Calculated properties

Crystal  Symmetry  Theory  2p-projected electron count per O site in the occupied bands  Centre of gravity of the occupied O 2p states with respect to the top of the valence band [eV]  2p-projected electron count per F site in the occupied bands  Centre of gravity of the occupied F 2p states with respect to the top of the valence band [eV]
KCa12Si4O18(SO4)2F  R-3m, #166  DFT (r2SCAN)  5.2  -2.54  5.8  -4.76